Within PBEsol+DMFT, NbTe4 (space group P4/mcc) (+1.5% biaxial strain in the (100) plane) is found to have a highest long-lived on-site d-electron moment in the paramagnetic (PM) phase of 0.087 μB, a largest instantaneous d-electron local moment of 1.744 μB and a m*/m_band of 1.067. CuCo4Ni3 (space group C2/m) was studied in PBEsol+DMFT, where its highest long-lived on-site d-electron moment in the paramagnetic (PM) phase equals 0.968 μB, its largest instantaneous d-electron local moment equals 1.657 μB and its m*/m_band equals 2.462. CoPt2Pd (space group P4/mmm) was studied in PBEsol+DMFT, where its highest long-lived on-site d-electron moment in the paramagnetic (PM) phase equals 1.325 μB, its largest instantaneous d-electron local moment equals 1.807 μB and its m*/m_band equals 2.254. Within PBEsol+DMFT, Mn4NiAl5 (space group P4/mmm) ((100) plane strained biaxially by +1%) is found to have a highest long-lived on-site d-electron moment in the paramagnetic (PM) phase of 2.613 μB and a largest instantaneous d-electron local moment of 3.008 μB.